Computed values

- CuAl3 in R-3m, No. 166: DFT-PBE cell volume per atom 15 Å³ per atom
- SnGe7 in P-43m: GFN1-xTB (tight binding) shear sound speed (polycrystalline) 2.407 km s⁻¹, Debye temperature from elastic wave velocities 273.5 K
- MgMn6Sn5Ge in P6mm, No. 183: DFT (LDA) (remark: doubtful: it includes the strain energy of another functional's geometry) formation energy referenced to the P6/mmm phases of MgMn6Sn6 and MgMn6Ge6 46.06 meV atom⁻¹
- phenacite-type Ge3N4, (0001) face, 4.7 Å thick layer: DFT-PBEsol (remark: doubtful: it includes the strain energy of another functional's geometry) surface energy γ 2.2 J/m²